First-principles data

crystal & system & method & remark & BE(Ta 4f7/2) relative to the Fermi edge with single-line experimental calibration [eV] & EB(Ta 4f7/2) − EB(substrate Ta 4f7/2) [eV] \\
\hline
adsorbate-free Ta(110) & surface Ta atom (bonded to 10 Ta, and to Cl and Hf of the adsorbate; level with the adsorbate-free surface's top heavy atom; one of 2 alike) beside the adsorbed product of the step HfCl4 → HfCl3* + Cl*, surface coverage 0.81 nm⁻² & RPBE ΔSCF on r²SCAN+rVV10 geometries & its lab check passed, but had no case like this; the product may have lower forms & 21.74 & 0.18 \\